compound, space group, case, method, La–Se nearest-neighbour bond length for charge +1 [Å], off-centre displacement of the La atom at charge +1 [Å]
ordered Mg0.125Zn0.875Se, No. 216, "La dopant on a Zn site (La_Zn), ordered alloy, Wyckoff position 4b, coordinated by 4 Se at an average distance of 2.47 Å", DD-RSH-CAM, 2.79, 0.63